Simulation summary

A zinc dopant on a tin site (ZnSn) in pyrite-type tin dioxide (1 in 16) was studied in LDA, where its net spin moment of the cell equals 2 μB and its largest spin moment on one atom equals 0.185 μB. Within WC, a neutral sulfur-on-silver antisite (SAg) in AgNa<sub>2</sub>AsS<sub>4</sub> in I-4, #82 (32-atom cell) is found to have a net spin moment of the cell of 1 μB and a largest spin moment on one atom of 0.244 μB. Within MS0, a neutral magnesium self-interstitial (Mg<sub>i</sub>) in NiMg<sub>6</sub>O<sub>8</sub> in Fm-3m, #225 (30-atom cell, from the pure elements) (remark: doubtful: it includes the strain energy of another functional's geometry) is found to have a formation energy of -4.13 eV. Within HSE06, a hafnium dopant on a zirconium site (HfZr) in ZrSc<sub>2</sub>Mg in P4/mmm, #123 (1 in 8) is found to have a density of states within about 0.4 eV of the Fermi level of 0.747 states/eV per atom. Within MACE-MPA-0 (machine-learned potential), GaCoTaLi in F-43m, #216 is found to have a bulk modulus of 176 GPa. Within r2SCAN, a sodium dopant on a titanium site (NaTi) in NiAs-type titanium monoselenide in P6<sub>3</sub>/mmc, #194 (1 in 18) is found to have a substitution energy of 0.28 eV. C substituting for N in La2ZnN2 in I4/mmm (1 in 10) was studied in r2SCAN, where its substitution energy equals 2.22 eV. A boron dopant on a carbon site (BC) in TiZr<sub>2</sub>C in P-6m2, #187 (1 in 8) was studied in HSE06 (remark: doubtful: the average over energy may be far from the value at the Fermi level itself, and can even change the other way), where its density of states within about 0.4 eV of the Fermi level equals 0.515 states/eV per atom. the (100) Ti<sub>2</sub>Si surface in I4/mcm, #140 (15.2 Å film) was studied in r2SCAN, where its mean distance to the nearest neighbour equals 2.551 Å, its distance between the film's outermost nuclei equals 13.80 Å and its shortest distance between two atoms equals 2.459 Å. Within r2SCAN+D3(BJ)-ATM, a vanadium dopant on a cadmium site (site 3 of 4) in Hg<sub>3</sub>Cd<sub>4</sub>Te<sub>7</sub> in C2, #5 (1 in 8) is found to have a substitution energy of 0.90 eV. Within r2SCAN, a thin (110)-oriented layer of ZnCoFe (about 10 Å thick, with Rh for the outermost Co) is found to have a net magnetic moment of 1.35 μB/atom. the (110) ZrHfCSi surface in P4/mmm, #123 (7.5 Å film) was studied in r2SCAN, where its mean distance to the nearest neighbour equals 2.400 Å, its distance between the film's outermost nuclei equals 5.978 Å and its shortest distance between two atoms equals 2.245 Å.